compound	space group	theory	Debye temperature from elastic constants [K]
cubic Ti2MoCu	Fm-3m	GGA-PBEsol	414.3
tetragonal CsRbK4Te2H2	I4/mmm	PET-MAD-S 1.6 (machine-learned potential)	178.0
tetragonal AgAuZnSiSe4	I-4	HISS+SOC	208.9
Sc2InYN4	Cmmm	GGA-PBEsol	642.8
monoclinic Sr4TiSnO8	C2/m	MACE-MPA-0 (machine-learned potential)	459.8
cubic TaRuFeZn	F-43m	GGA-PBEsol	383.5
trigonal LiScTe2	P-3m1	GAM	227.9
monoclinic MgHfSiO5	Cc	GGA-PBEsol	496.7
orthorhombic InGa4Sb5	Imm2	PET-OMAD-S (machine-learned potential)	222.2
orthorhombic LaGe (lanthanum monogermanide)	Pnma	GGA-PBEsol	274.9
Tl2In2Br5Cl	P1	r²SCAN	87.46
orthorhombic Al6P5As	Pmm2	PET-OMAD-S (machine-learned potential)	480.1
monoclinic InAl7N5P3	Pm	GGA-PBEsol	580.7
Ag2TaAsO6	P-1	GGA-PBEsol	251.5
rhombohedral BaPdH2	R-3m	vdW-DF-cx	159.3
monoclinic TlNbO4	P2/c	vdW-DF2	328.3
LuMoO4I	C2/m	GGA-PBEsol	247.2
hexagonal RbZnP	P6_3/mmc	GGA-PBEsol	295.6
rhombohedral TlSnI3 (thallium tin triiodide)	R-3	r2SCAN+rVV10	52.50
tetragonal NbPt	P4/mmm	GGA-PBEsol	384.4
trigonal V2Mo	P-3m1	GGA-PBEsol	398.6
orthorhombic MoCoRh5Pb	Pmmm	GGA-PBEsol	428.9
TaWRu4Ag2	C2/m	GGA-PBEsol	414.6
monoclinic YGaN2	P2/m	HSE	529.8